Computed values

According to HSE06, an O vacancy holding one H in amorphous InGaZnO4 (cooled at 3 K/ps) (mean over sites) (remark: a learned potential made the glass; not checked against measurements) has an insertion energy per H into the vacancy from H2 gas, empty charge state 0, filled charge state +1, EF = CBM (negative means favourable) of -0.35 eV and an insertion energy per H into the vacancy from H2 gas, empty charge state +2, filled charge state +1, EF = CBM (negative means favourable) of -0.68 eV.